First-principles data

- clean 2×1-reconstructed Si(001) surface, band of the symmetric Ge-H stretch of GeH2 bonded to two Ge (one mode per cell) at the reacting site after the step Ge2H6(g) → Ge2H5* + H* (at the two atoms of one dimer (bare Si and bare Ge)), 2.4 nm² per periodic cell: DFT-PBEsol (remark: not checked against measurements; the product may have lower forms) infrared intensity (per cell, field normal to the surface) 21 km/mol
- β-Si₃N₄(0001) with 6.0 NH₂/nm² and 6.0 NH/nm², band of the bend of CH bonded to two C (mixed with the C-C stretch of CH bonded to two C; the highest in wavenumber of 9 such; one mode per cell) at the reacting site after the step N-H* + SiPh(OMe)3 → N-SiPh(OMe)2* + MeOH, 1.5 nm² per periodic cell: r2SCAN+rVV10 (remark: not checked against measurements; the product may have lower forms) infrared intensity (per cell, field normal to the surface) 0.1 km/mol
- α-cristobalite SiO2(101) with 4.9 single silanols per nm², band of the bend of OH bonded to Si and Zr (mixed with the bend of OH bonded to Si; Si-O stretch of OH bonded to Si; one mode per cell) at the reacting site before the step Zr-O-H* + HfCl4 → Zr-O-HfCl3* + HCl (earlier: ZrCl4 binds at O-H and loses Cl as HCl, then H2O replaces the grafted group's Cl with OH, releasing HCl (three times)), 1.6 nm² cell: rev-vdW-DF2 (remark: not checked against measurements) infrared intensity (per cell, field normal to the surface) 4.2 km/mol
- bare Ru(0001), band of the C-H stretch of CH3 bonded to Ru and Si (the 3rd highest in wavenumber of 3 such; one mode per cell) at the reacting site before the step Cl* + SiMe3* → SiMe3Cl (earlier: SiMe3Cl dissociates at its bond to Cl), 1.0 nm² cell: rev-vdW-DF2 (remark: not checked against measurements) infrared intensity (per cell, field normal to the surface) 0.5 km/mol
- m-HfO₂(001), aminated, with bridging NH₂ and bridging OH densities of 3.8 and 3.8 per nm² respectively, band of the Hf-Cl stretch of Cl bonded to Hf (the lower in wavenumber of 2 such; one mode per cell) at the reacting site after the step N-H* + HfCl4 → N-HfCl3* + HCl, 1.1 nm² per periodic cell: r2SCAN+rVV10 (remark: not checked against measurements; the product may have lower forms; less sure, as it couples to atoms that were held) infrared intensity (per cell, field normal to the surface) 10 km/mol
- amorphous InGaZnO₄ with a surface OH density of 6.9 nm⁻², band of the Zr-O stretch of O bonded to two Zn and Zr (mixed with the symmetric Zn-O stretch of O bonded to two Zn and Zr; one mode per cell) at the reacting site after the step O-ZrCl3* + H2O → O-ZrCl2(OH)* + HCl (earlier: ZrCl4 binds at O-H and loses Cl as HCl), 1.2 nm² per periodic cell: DFT-PBEsol (remark: not checked against measurements; one small patch, and a learned potential made the glass; other bonds also changed, which the equation doesn't show; the product may have lower forms; rough, from few k-points) infrared intensity (per cell, summed over both in-plane directions) 120 km/mol
- bare Mo(110), band of the symmetric C-H stretch of CH3 bonded to three Mo (one mode per cell) at the reacting site after the step OMe* → O* + CH3* (earlier: OMe is adsorbed alone), 1.1 nm² cell: r2SCAN+rVV10 (remark: not checked against measurements; the product may have lower forms) infrared intensity (per cell, field normal to the surface) 0.1 km/mol